{"formula": "Cu (111), bare", "case": "tricarbonyl(trimethylenemethane)ruthenium adsorbed on a full inhibitor layer of (dimethylamino)dimethyl(octyl)silane (bound by SiMe2(nOct)(NMe2) → SiC12H28N* + ½ H2; 1.3 per nm²), less one molecule per cell,, 1.48 nm² cell", "xc": "transition-state theory on optB88-vdW//r2SCAN+rVV10", "remark": "not checked against measurements; with estimated vibrations", "activation energy for molecular desorption from the Arrhenius equation at 250 °C [eV]": 0.71, "log10 of the molecular desorption rate constant in s⁻¹ at 150 °C": 9.5, "log10 of the molecular desorption rate constant in s⁻¹ at 250 °C": 11.2, "log10 of the molecular desorption rate constant in s⁻¹ at 350 °C": 12.3}
{"formula": "amorphous SiO2 with 4.1 OH per nm²", "case": "reaction O-H* + Co(iPr-amd)2 → O-Co(iPr-amd)* + HiPr-amd (Co(iPr-amd)2 = bis(N,N'-diisopropylacetamidinato)cobalt) at a full inhibitor layer of (dimethylamino)trimethylsilane (bound by SiMe3(NMe2) + H* → SiC3H9* + C2H7N; 2.8 per nm²), less one molecule per cell,, 1.45 nm² cell", "xc": "optB88-vdW//r2SCAN+rVV10", "remark": "not checked against measurements; one patch of a glass that a learned potential made; the slab has a lower form", "energy of the transition state with respect to the separated reactants [eV]": -0.77, "activation barrier from the adsorbed state [eV]": 0.44, "ΔE_TS, inhibited minus uninhibited surface, each at its best site [eV]": 0.47, "energy change of reaction from isolated reactants to adsorbed products [eV]": -1.49, "net reaction energy with reactants and products at infinite separation [eV]": -0.19}
{"formula": "amorphous HfO2 with 6.7 OH per nm²", "case": "reaction O-H* + Y(MeCp)3 → O-Y(MeCp)2* + MeCpH (Y(MeCp)3 = tris(methylcyclopentadienyl)yttrium) at a full inhibitor layer of aniline (bound by aniline + OH* → C6H6N* + H2O; 4.2 per nm²), 1.19 nm² cell, gas at 10 Pa", "xc": "transition-state theory on rev-vdW-DF2//r2SCAN+rVV10", "remark": "not checked against measurements; a surface atom is drawn up, over an unknown barrier; from a constrained structure, not a true saddle; one patch of a glass that a learned potential made; with estimated vibrations", "Arrhenius activation energy referenced to the adsorbed state at 250 °C [eV]": 3.16, "decadic logarithm of the rate coefficient in s⁻¹ for reaction out of the adsorbed state at 250 °C": -19.3, "log10 of the reaction probability per surface collision at 250 °C": -31.3}
{"formula": "clean TiN(100)", "case": "bis(acetylacetonato)dioxomolybdenum adsorbed on a full inhibitor layer of butanethiol (bound by BuSH → C4H9S* + ½ H2; 5.6 per nm²), less one molecule per cell,, 1.78 nm² cell", "xc": "optB88-vdW//r2SCAN+rVV10", "remark": "not checked against measurements; its electronic state is in doubt; the reference layer relaxed to a lower form", "molecular E_ads, negative for exothermic adsorption [eV]": -0.86}
{"formula": "bare Ru(0001)", "case": "reaction Ru(EtCp)2 → C14H17Ru* + H* (by C-H scission; Ru(EtCp)2 = bis(ethylcyclopentadienyl)ruthenium) at a full inhibitor layer of 1-octanethiol (bound by OctSH → C8H17S* + ½ H2; 5.7 per nm²), less one molecule per cell,, 1.57 nm² cell, gas at 10 Pa", "xc": "transition-state theory on rev-vdW-DF2//r2SCAN+rVV10", "remark": "not checked against measurements; an unconfirmed saddle; assumes that the H is carried off; the reference layer relaxed to a lower form; with estimated vibrations", "log10 of the site-normalised net rate (s⁻¹) at 150 °C, parallel reactions not considered": -16.0, "log10 of the site-normalised net rate (s⁻¹) at 250 °C, parallel reactions not considered": -13.3, "log10 of the site-normalised net rate (s⁻¹) at 350 °C, parallel reactions not considered": -11.3}
{"formula": "bare W(110)", "case": "reaction Hf(NMe2)4 → Hf(NMe2)3* + NMe2* (Hf(NMe2)4 = tetrakis(dimethylamido)hafnium) at a full inhibitor layer of benzoic acid (bound by PhCOOH → C7H5O2* + ½ H2; 2.0 per nm²), 1.48 nm² cell, gas at 10 Pa", "xc": "transition-state theory on r2SCAN+rVV10", "remark": "not checked against measurements; the inhibitors move aside, over an unknown barrier; with estimated vibrations", "log10 A (s⁻¹), reaction from the adsorbed state, 250 °C": 8.2, "decadic logarithm of the rate coefficient in s⁻¹ for reaction out of the adsorbed state at 250 °C": -13.0}
{"formula": "wurtzite CoO(0001) with 5.7 bridging OH per nm² (a model of cobalt's native oxide), carrying the product of Ru(dmbd)(CO)3 → Ru(dmbd)(CO)2* + CO", "case": "reaction Ru(dmbd)(CO)2* + H2 → Ru(dmbd)(CO)(H2)* + CO, 1.40 nm² cell", "xc": "r2SCAN+rVV10", "remark": "other bonds change too", "length of the Ru-H bond created by the reaction, measured in the product [Å]": 1.81}
{"formula": "Ir (111), bare", "case": "reaction MoCl5 → MoCl4* + Cl* at a full inhibitor layer of aniline (bound by aniline → aniline*; 1.3 per nm²), 1.59 nm² cell, gas at 10 Pa", "xc": "transition-state theory on r2SCAN+rVV10", "remark": "not checked against measurements; with estimated vibrations", "log10 A (s⁻¹), reaction from the adsorbed state, 400 °C": 13.2, "decadic logarithm of the rate coefficient in s⁻¹ for reaction out of the adsorbed state at 400 °C": 10.6}
{"formula": "bare cubic-phase TaN(100) with a distortion", "case": "reaction [C5H4N]* + HfCl4 → Cl* + [C5H4N]HfCl3* at a full inhibitor layer of pyridine (bound by pyridine → C5H4N* + ½ H2; 5.2 per nm²), 1.54 nm² cell", "xc": "rev-vdW-DF2//r2SCAN+rVV10", "remark": "not checked against measurements; from a constrained structure, not a true saddle; its electronic state is in doubt; the ideal slab's distortion is peculiar to this cell; the reference layer relaxed to a lower form", "activation barrier from the adsorbed state [eV]": 4.22}
{"formula": "a-Si3N4 surface at coverages of 4.3 nm⁻² for F and 4.3 nm⁻² for NH", "case": "reaction N-H* + Ru(dmbd)(CO)3 → N-Ru(CO)3(dmbd·H)* (Ru(dmbd)(CO)3 = tricarbonyl(2,3-dimethylbutadiene)ruthenium), 1.16 nm² cell, gas at 10 Pa", "xc": "transition-state theory on rev-vdW-DF2//r2SCAN+rVV10", "remark": "this method missed its lab check on sticking probabilities; its edge-sharing tetrahedra may be unusually reactive; one patch of a glass that a learned potential made; the slab has a lower form; with estimated vibrations", "decadic logarithm of the rate coefficient in s⁻¹ for reaction out of the adsorbed state at 250 °C": -5.3}
{"formula": "Mo (110), bare", "case": "reaction MoO2Cl2 → MoO2Cl* + Cl* at a full inhibitor layer of pinacolborane (bound by HBpin → BC6H12O2* + ½ H2; 2.6 per nm²), less one molecule per cell,, 1.54 nm² cell", "xc": "r2SCAN+rVV10", "remark": "not checked against measurements", "energy change of reaction from isolated reactants to adsorbed products [eV]": -5.68}